Simulation summary

| crystal | space group | case | method | remark | result |
|---|---|---|---|---|---|
| Ga2NP | Amm2 | - | vdW-DF-C09 | doubtful: it relaxed to a cell whose proportions differ from the given one's by over 8% | density of states within about 0.4 eV of the Fermi level 0.107 states/eV per atom |
| Sc3Co2Ge3 | Cmcm | (001) plane strained biaxially by -1% | optB86b-vdW | - | density of states within about 0.4 eV of the Fermi level 0.668 states/eV per atom |
| RuCo2NiSi8 | Cmmm | - | LDA (VWN) | - | density of states within about 0.4 eV of the Fermi level 0.340 states/eV per atom |
| Pt4Pd3NiSi8 | Pm | +1% biaxial strain in the (001) plane | r2SCAN | - | density of states within about 0.4 eV of the Fermi level 0.259 states/eV per atom; mean in-plane stress, positive in tension 2.933 GPa |
| Ba4Bi3 | I-43d | - | vdW-DF-C09 | doubtful: the average over energy may be far from the value at the Fermi level itself, and can even change the other way | density of states within about 0.4 eV of the Fermi level 0.604 states/eV per atom |
| TiVO4 | C2/c | - | r2SCAN | - | density of states within about 0.4 eV of the Fermi level 0.306 states/eV per atom; spin polarisation near the Fermi level 99.36 %; largest spin moment on one atom 0.985 μB |
| Co2Pt3Si10 | I4/mmm | external pressure of 3 GPa | PBEsol | - | density of states within about 0.4 eV of the Fermi level 0.176 states/eV per atom |
| Ni2Zn3Si | Fd-3m | external pressure of 6 GPa | RPBE | doubtful | density of states within about 0.4 eV of the Fermi level 0.304 states/eV per atom |
| MgNi4S8 | R-3m | - | LDA | doubtful | density of states within about 0.4 eV of the Fermi level 0.506 states/eV per atom |
| ZrTiAs2 | P3m1 | P3m1 order with 32% unlike pairs | BLYP | - | density of states within about 0.4 eV of the Fermi level 0.557 states/eV per atom; energy relative to the P-6m2 order with 27% unlike pairs -0.150 meV/atom |
| Ti8Al4CN3 | P-3m1 | under biaxial strain of +2% in the (0001) plane, other dimensions fixed | r2SCAN | - | density of states within about 0.4 eV of the Fermi level 0.440 states/eV per atom; energy relative to the unstrained cell 12.06 meV/atom; mean in-plane stress, positive in tension 7.164 GPa |
| Hf2WMo3N6 | P3m1 | - | PBEsol | - | density of states within about 0.4 eV of the Fermi level 0.352 states/eV per atom |
| YMn3Ta3Ge6 | P6mm | - | AM05 | - | density of states within about 0.4 eV of the Fermi level 0.487 states/eV per atom; spin polarisation near the Fermi level 9.67 %; largest spin moment on one atom 2.117 μB |
| HfZrH4 | R-3m | - | LDA | - | density of states within about 0.4 eV of the Fermi level 0.298 states/eV per atom |
| RuCoNi2Si8 | P4mm | - | PW91 | - | density of states within about 0.4 eV of the Fermi level 0.286 states/eV per atom |
| W2Mo2Ge3Si5 | Pm | uniaxial [010] strain of +1% | LDA | doubtful: the average over energy may be far from the value at the Fermi level itself, and can even change the other way | density of states within about 0.4 eV of the Fermi level 0.172 states/eV per atom |
| MoCr3O8 | Cmmm | - | r2SCAN | - | density of states within about 0.4 eV of the Fermi level 0.247 states/eV per atom; spin polarisation near the Fermi level 92.39 %; largest spin moment on one atom 2.630 μB |
| Nb6WC2N5 | P3m1 | under biaxial strain of +1.5% in the (0001) plane, other dimensions fixed | PBEsol | - | density of states within about 0.4 eV of the Fermi level 0.307 states/eV per atom; mean in-plane stress, positive in tension 11.11 GPa |
| Ge2As2Te5 | P-3m1 | P-3m1 site ordering, fraction of unlike pairs = 0% | PBEsol | - | density of states within about 0.4 eV of the Fermi level 0.409 states/eV per atom |
| Fe2AsSb | Amm2 | +3% biaxial strain in the (001) plane, other dimensions held | PBEsol | - | density of states within about 0.4 eV of the Fermi level 1.055 states/eV per atom; spin polarisation near the Fermi level -40.33 %; largest spin moment on one atom 1.586 μB; energy relative to the unstrained cell 25.59 meV/atom; mean in-plane stress, positive in tension 8.255 GPa |
| WPtS2Te2 | Cm | - | PBEsol | - | density of states within about 0.4 eV of the Fermi level 0.349 states/eV per atom |
| MnFe2PdNi8 | Pmmm | - | PBE | - | density of states within about 0.4 eV of the Fermi level 0.802 states/eV per atom; spin polarisation near the Fermi level -32.94 %; largest spin moment on one atom 3.153 μB |
| NiCo3Si8 | Cmmm | - | LDA | - | density of states within about 0.4 eV of the Fermi level 0.263 states/eV per atom |
| WGeSi | P4mm | - | PBE | - | density of states within about 0.4 eV of the Fermi level 0.190 states/eV per atom |
| HfZrTi2Se8 | Pmm2 | - | PBE | doubtful: the average over energy may be far from the value at the Fermi level itself, and can even change the other way | density of states within about 0.4 eV of the Fermi level 0.339 states/eV per atom |
| Ti3C2Al MAX phase | - | - | r2SCAN | - | density of states within about 0.4 eV of the Fermi level 0.292 states/eV per atom |
| NdNiPdAl3 | P6_3/mmc | - | PBE | doubtful | density of states within about 0.4 eV of the Fermi level 1.903 states/eV per atom; spin polarisation near the Fermi level 69.36 % |
| SnZrNb2S8 | P3m1 | - | r²SCAN+D3(BJ)+SOC | - | density of states within about 0.4 eV of the Fermi level 0.332 states/eV per atom |
| ScTl3C3 | P63/mmc | - | PBE | - | density of states within about 0.4 eV of the Fermi level 0.272 states/eV per atom; shear modulus (Hill average) 36.27 GPa; Young's modulus (Hill average) 93.30 GPa; elastic constant C11 166.0 GPa; elastic constant C12 83.46 GPa; elastic constant C13 38.15 GPa |
| NbZr3O8 | Pmm2 | - | PBEsol | doubtful | density of states within about 0.4 eV of the Fermi level 0.306 states/eV per atom |
| ScTaGa2 | Pmn2_1 | in the ScTaSn2 lattice | PBEsol | - | density of states within about 0.4 eV of the Fermi level 0.833 states/eV per atom |
| GaNbC2 | P3m1 | - | rSCAN | - | density of states within about 0.4 eV of the Fermi level 0.276 states/eV per atom |